Calculated properties

With LAK ΔSCF on r2SCAN geometries, we obtain for an O atom (neighbours Zn at 1.87 Å (which has 4 O), In at 2.04 Å (5 O), In at 2.12 Å (5 O)) in amorphous oxide with a metal composition of In:Ga:Zn = 4:2:3 (defect-free, quenched sample 6) (remark: not checked against measurements; a learned potential made the glass) a core-level O 1s binding-energy shift (relative to its element's mean in the defect-free film) of -0.36 eV.

Calculations on Ta(NtBu)(NEt2)3 adsorbed on bare monoclinic ZrO2(-111) (coverage 0.56 per nm², intact) with rev-vdW-DF2//r2SCAN+rVV10 (remark: not checked against measurements; at best metastable, as a reacted form is lower in r2SCAN+rVV10) yield an adsorption energy (negative if bound) of -2.24 eV.

With DFT-PBEsol, we obtain for the band of the Zn-C stretch of CH2 bonded to C and Zn (one mode per cell) at the reacting site after the step O-H* + ZnEt2 → O-ZnEt* + C2H6 on hydroxylated monoclinic HfO2(-111) slab carrying 2.3 bridging and 2.3 terminal OH groups per square nanometer (1.3 nm² cell) (remark: the product may have lower forms) a mean length of the stretching bonds of 1.932 Å.

Calculations on the gas-phase reaction AuCl(PMe3) → AuCl + PMe3 with a collision-limit estimate on r2SCAN-D4//PBE0-D3(BJ) (remark: not checked against measurements) yield a log10 of an upper bound on the high-pressure rate constant in s⁻¹ (200 °C) of -16.8, a log10 of an upper bound on the high-pressure rate constant in s⁻¹ (300 °C) of -10.7 and a log10 of an upper bound on the high-pressure rate constant in s⁻¹ (400 °C) of -6.4.

Calculations on gaseous CMe2 (name: dimethylcarbon) with binary-encounter-Bethe (BEB) theory on Hartree-Fock orbitals with an ωB97M-V threshold (remark: not checked against measurements; a ground state's spin is unsure) yield an electron-impact ionization rate coefficient (Maxwellian electrons, kT = 2 eV) of 3.7e-16 m³/s, an electron-impact ionization rate coefficient (Maxwellian electrons, kT = 3 eV) of 2.2e-15 m³/s, an electron-impact ionization rate coefficient (Maxwellian electrons, kT = 5 eV) of 1.2e-14 m³/s and an electron-impact ionization rate coefficient (Maxwellian electrons, kT = 10 eV) of 5.7e-14 m³/s.

Calculations on one H2 molecule in glassy Al2O3 (at one cell's bottleneck, in a ring of 5 Al and 5 O atoms, centred 1.83 Å from the nearest atom of the undisturbed glass, closest contact H to O 1.95 Å, at the transition state) with r2SCAN+rVV10 (remark: a learned potential made the glass) yield a harmonic wavenumber of the guest with the glass held still (highest mode) of 4480 cm-1, a harmonic wavenumber of the guest with the glass held still (2nd highest mode) of 1130 cm-1, a harmonic wavenumber of the guest with the glass held still (3rd highest mode) of 920 cm-1, a harmonic wavenumber of the guest with the glass held still (4th highest mode) of 760 cm-1 and a harmonic wavenumber of the guest with the glass held still (5th highest mode) of 730 cm-1.

With hybrid DFT (HSE06), we obtain for Ba-site P in tetragonal perovskite barium metatitanate (remark: the perfect host is probably unstable at 0 K; this charge state isn't settled) a distance from the P atom to its nearest neighbour, O (charge +3) of 1.45 Å, a displacement of the P atom from the lattice site (charge +3) of 1.25 Å, a distance from the P atom to its nearest neighbour, O (charge +1) of 1.66 Å and a displacement of the P atom from the lattice site (charge +1) of 1.14 Å.

Calculations on the reaction 1/2 F2(g) → F(surface) on F-covered AlN(10-10) at a coverage of 6.5 F atoms/nm², starting from the clean surface (0.93 nm² cell) with RPBE//r2SCAN+rVV10 (remark: not checked against measurements; a rebuilt layer, which a real surface needn't reach) yield a mean reaction energy (from zero up to this coverage) of -4.01 eV and a mean reaction energy (from 4.3 per nm² up to this coverage) of -4.25 eV.

With r2SCAN+rVV10//rev-vdW-DF2, we obtain for the reaction NbH3Cp2* → NbH2Cp2* + H* on Si-terminated NbSi2(10-12) (remark: the same calculation in rev-vdW-DF2 missed its lab check; the surface itself rearranges) an activation barrier from the adsorbed reactant of 0.25 eV and an energy of the transition state relative to the gas-phase reactant of -1.39 eV.

Calculations on the reaction O-TaCl4* + H2O → O-TaCl3(OH)* + HCl (co-reactant's ligand exchange; following O-H* + TaCl5 → O-TaCl4* + HCl; the grafted Ta is bonded to one O and one OH of the surface) on silanol-terminated SiO2(101) in the α-cristobalite structure, α_OH = 4.9 OH/nm² (single silanols only) (1.63 nm² cell) with ωB97M-V//r2SCAN+rVV10 (remark: r2SCAN+rVV10 missed its lab check on barriers; a lower path may exist) yield an activation barrier (from the adsorbed state) of 1.08 eV, a transition-state energy (relative to the separated reactants) of -0.09 eV, a reverse barrier (from the adsorbed products) of 0.21 eV and an overall barrier (largest rise from any state to a later one, desorption included) of 1.26 eV.

With HSE06 ΔSCF, we obtain for a Si atom (bonded to 2 O at 1.65 to 1.67 Å and 2 Si at 2.33 to 2.45 Å; 4.3 Å from the defect's centre; 0.4 Å into the amorphous SiO2 from the interface) at interstitial H (charge -1; 3.1 Å into the Si from the interface) in a stack of model 2 of the SiO2/Si(001) interface (remark: atoms' shifts narrowly missed their lab check; one small model of the interface; the frozen core made Si's shifts 12% too large in test molecules) a core-level Si 2p binding-energy shift (relative to the same atom without the defect) of -0.43 eV.

Calculations on tetrakis(dimethylamido)hafnium adsorbed on a full inhibitor layer of acetic acid (bound by AcOH + OH* → C2H3O2* + H2O; 3.9 per nm²) on amorphous Ta2O5 with 4.7 OH/nm² (1.27 nm² cell) with optB88-vdW//r2SCAN+rVV10 (remark: not checked against measurements; one patch of a glass that a learned potential made; the slab has a lower form) yield a molecular adsorption energy (negative if bound) of -1.41 eV.

Calculations on CH3C(CH2)CH2 adsorbed on the Mo(321) surface with rev-vdW-DF2 (remark: this method missed its lab check) yield a formation energy (against CH4(g) and H2(g)) of 1.47 eV.

Calculations on a C atom (bonded to 3 H and C) of intact adsorbed EtOH on bare Cu(111) slab (coverage 1.14 per nm²) with r2SCAN ΔSCF on r2SCAN+rVV10 geometries (remark: not checked against measurements; the hole is probably overscreened in this small cell) yield a core-level C 1s binding-energy shift (relative to C bonded to 3 H and C in gaseous EtOH, after adding the adsorbate-free surface's work function) of -0.77 eV and a final-state (screening) part of the C 1s shift (relative to C bonded to 3 H and C in gaseous EtOH, after adding the adsorbate-free surface's work function) of -2.10 eV.

With PBEsol ΔSCF on r2SCAN geometries, we obtain for the Ge–Zn complex (Ge_Si–Zn_Si) in diamond cubic elemental silicon (charge -2, atom: Si with 1 Zn at 2.33 Å and 3 Si at 2.34 Å, 2.3 Å from the defect) (remark: such values missed their lab check; one k-point can split like atoms by about 0.3 eV; the frozen core may make Si's shifts 10 to 20% too large) a core-level Si 2p binding-energy shift (relative to the perfect crystal) of -1.18 eV.

With hybrid DFT (HSE06), we obtain for the Σ21 (4-21)[11-2] symmetric tilt grain boundary in diamond-cubic Ge (remark: not checked against measurements) a work of separation of 1.66 J/m².

Calculations on HCOO adsorbed on the Co(0001) surface with rev-vdW-DF2 (remark: this method missed its lab check) yield a formation energy (against H2O(g), CH4(g) and H2(g)) of 1.01 eV.

Calculations on an O atom (neighbours Ga at 1.83 Å (which has 4 O), Ga at 1.87 Å (3 O), Zn at 1.90 Å (4 O); 3.48 Å from the defect) at an O vacancy (charge 0; the missing O was bonded to 3 In and 1 Ga; nearest metals In at 1.5 Å, Ga at 1.8 Å, In at 2.6 Å, In at 2.7 Å and Ga at 3.2 Å) in InGaZnO4 (amorphous, low density, 5.53 g/cm³) (1 eV broadening, energy scale calibrated to ZnO's measured peak) with r2SCAN with half a core hole (remark: such values missed their lab check; a learned potential made the glass; includes a lasting rearrangement of the glass) yield an onset of the O K-edge absorption (where the cross-section reaches 0.25 Mb) of 532.48 eV, a centroid of the O K-edge absorption (over 528 to 548 eV) of 539.46 eV and a peak energy of the O K-edge absorption (the only peak) of 537.6 eV.

Calculations on polar orthorhombic HfO2 (space group 29) with cation-site Mg at 3.12% and compensating O vacancies on 1.56% of the O sublattice (clamped to the polar phase's (111) plane at -1% biaxial strain, in its own lowest orientation, one quasi-random Hf31MgO63 cell) with DFT-PBEsol (remark: not checked against measurements) yield an energy relative to the polar Pca21 film of 0.0 meV per formula unit.

With r2SCAN-D4//ωB97X-D3(BJ), we obtain for the gas-phase dissociative electron attachment e⁻ + Ga(tBu)2 → Ga(tBu) + tBu⁻ (remark: not checked against measurements) a thermochemical threshold energy at 0 K of 1.19 eV.

Calculations on C on La's site in hexagonal La2O3 (space group P-3m1) (charge +3, spin 1, about C1 symmetry, nucleus: C with 3 O at 1.28 to 1.31 Å and 2 La at 3.10 to 3.21 Å, part of the defect, 3.82 Å from the atom with the most spin) with hybrid DFT (HSE06) (remark: a lower, rearranged state exists; not fully relaxed) yield a principal ¹³C hyperfine value (smallest in size) of -1.06 MHz, a principal ¹³C hyperfine value (middle in size) of -1.81 MHz, a principal ¹³C hyperfine value (largest in size) of -2.31 MHz and a core-polarization part of the isotropic ¹³C hyperfine coupling of 0.17 MHz.

With transition-state theory on HSE06-D3(BJ)//r2SCAN+rVV10, we obtain for the reaction N-SiCl3* + N2H4 → N-SiCl2(NHNH2)* + HCl (co-reactant's ligand exchange; following N-H* + SiCl4 → N-SiCl3* + HCl; the grafted Si is bonded to one NH of the surface) on β-Si3N4 (0001) surface with NH2 and NH densities of 6.0 and 6.0 nm⁻², respectively (1.50 nm² cell) (remark: r2SCAN+rVV10 missed its lab check on barriers; the products lie above the transition state) a log10 of the rate constant of crossing the barrier in s⁻¹ (from the adsorbed state, 300 °C) of 7.4 and a log10 of the rate constant of crossing the barrier in s⁻¹ (from the adsorbed state, 400 °C) of 8.3.

With DFT (r2SCAN), we obtain for heavily phosphorus-doped Si3Ge (P-4m2, doping concentration 7.5 × 10²⁰ cm⁻³, 2.08% of the Si sublattice) (ordered alloy, periodic array of neutral dopants, site beside 4 Si, at the undoped r2SCAN lattice, site symmetry -42m) (remark: not checked against measurements; another form is close in energy, and other methods may prefer it; rough, as the carriers share unlike valleys) a mean linear lattice strain if the cell were freed of -0.136 %, a lattice strain along c if the cell were freed of -0.105 %, a lattice strain perpendicular to c if the cell were freed of -0.152 %, a linear lattice strain per dopant density of -1.80 Å³ and a calculated change in the band gap from the dopants' lattice strain alone of -0.011 eV.

Calculations on the recoil ejection of SiH2 from the surface of (2×1)-reconstructed Si0.5Ge0.5(100) surface with one H bonded to each dimer atom and 1.6 HCl per nm² added afterward (kick along the outward normal to the group SiH2 as a whole, which has 1 Si-Si and 1 Si-Ge bonds to the surface and whose Si lies 1.87 Å below the highest atom, 1.22 nm² cell at 0 K) with DFT (r2SCAN) (remark: not checked against measurements) yield a frozen-atom removal energy (to take neutral SiH2 far away with every atom frozen) of 4.91 eV.

Calculations on an unsupported 4-cation-layer (001) slab cleaved from ferroelectric o-Hf0.5Zr0.5O2 (Pca21) (polar axis c, Hf and Zr in alternate planes, with 2 H2O taken up on each face and 1 × (H⁺ taken off on the positive face and H⁺ added on the negative face) per 26 Å² cell) with r2SCAN+rVV10 (remark: not checked against measurements) yield a change from the bulk in the spacing between cation layers 1 and 2 (counted from the polarization's positive face) of -0.2 %, a change from the bulk in the spacing between cation layers 2 and 3 (counted from the polarization's positive face) of -0.2 % and a change from the bulk in the spacing between cation layers 3 and 4 (counted from the polarization's positive face) of -0.5 %.

Calculations on a Ga atom (bonded to 3 N at 1.93 to 1.94 Å; 2.0 Å from the defect's centre; 5.9 Å into the GaN from the interface at the Ga face (0001) of GaN) at an N vacancy (charge +1; 5.9 Å into the GaN from the interface at the N face (000-1) of GaN) in a stack of SiO2 on the polar faces of GaN with r2SCAN ΔSCF on HSE06 geometries (remark: atoms' shifts narrowly missed their lab check; one small model of the interface) yield a core-level Ga 2p binding-energy shift (relative to the same atom without the defect) of 0.55 eV.

With transition-state theory on PBEsol, we obtain for an isolated Rh adatom on Rh(111) biaxially stretched by 1.5% (remark: not checked against measurements; functionals disagree on its spin) a rate per path of hopping in the easiest direction (25 °C) of 1.3e+09 s⁻¹, a rate per path of hopping in the easiest direction (100 °C) of 6e+09 s⁻¹, a rate per path of hopping in the easiest direction (250 °C) of 3.5e+10 s⁻¹ and a rate per path of hopping in the easiest direction (400 °C) of 9.1e+10 s⁻¹.

With RPBE on rescaled rev-vdW-DF2 geometries, we obtain for substitutional Ga at the Al site 4.2 Å below the Al/Ru-terminated RuAl(110) surface (remark: the same calculation in rev-vdW-DF2 missed its lab check on pure metals) a substitution energy (Ga taken from gaseous GaH3 minus 3/2 H2, Al returned to solid Al) of -0.41 eV.

With DFT (r2SCAN), we obtain for an unsupported Ø 0.47 nm nanowire with [001] axial orientation, made of rhodium monosilicide (space group Pnma) (8 atoms per repeat, as Rh4Si4, 300 K, current along the wire) (remark: not checked against measurements; partly reconstructed from the ideal cut) a ballistic conductance (Fermi level shifted by -0.2 eV) of 1.75 G₀, a ballistic conductance (Fermi level shifted by -0.1 eV) of 0.286 G₀, a ballistic conductance (Fermi level shifted by +0.1 eV) of 0.304 G₀ and a ballistic conductance (Fermi level shifted by +0.2 eV) of 1.73 G₀.

With DFT (r2SCAN), we obtain for an In atom (bonded to 5 O and 1 H; to 6 O without the defect; 2.15 Å from the defect) at an O vacancy holding two H (charge +2; as one H on metal and a hydroxyl; the missing O was bonded to 1 In, 1 Ga and 1 Zn; nearest metals Ga at 1.8 Å, Zn at 2.1 Å, In at 2.1 Å, Ga at 3.0 Å and Zn at 3.6 Å) in amorphous In-Ga-Zn oxide (In:Ga:Zn = 2:1:1) (remark: such values missed their lab check, which had only other elements; a learned potential made the glass; includes a lasting rearrangement of the glass) a quadrupole coupling C_Q of ¹¹⁵In of -253 MHz and a field-gradient asymmetry η of 0.87.

With r2SCAN+rVV10, we obtain for OH precursor or reactant on a fluorinated hexagonal wurtzite ZnO(10-10) surface with 11.9 fluorine atoms per nm² (coverage 0.75 per nm², intact) (remark: the gap nearly closes, so it's sensitive to the cell and method; the surface is metastable, as it has a lower form; a bond of the surface opens) a shortest bond from adsorbate O to surface Zn of 2.01 Å and a largest change in O-H bond length on adsorption of -0.004 Å.

With DFT (r2SCAN), we obtain for an O atom (bonded to 1 In and 2 Ga; 3.66 Å from the defect) at interstitial H (charge -1; as a hydroxyl; nearest metals Ga at 2.5 Å, Ga at 2.7 Å, In at 2.8 Å, In at 3.0 Å and Ga at 3.2 Å) in amorphous oxide with a metal composition of In:Ga:Zn = 2:3:1 (remark: not checked against measurements; a learned potential made the glass; it may ionize in a larger cell; metals trap two of the electrons, and in HSE06 such forms are almost never as stable as charge +1; without the cell's charged background, about 0.2 eV higher per unit of positive charge; with the core hole its sign may differ) an initial-state O 1s binding-energy shift (relative to its element's mean in the defect-free film) of 0.18 eV and an initial-state O 1s binding-energy shift (relative to the same atom without the defect) of -0.26 eV.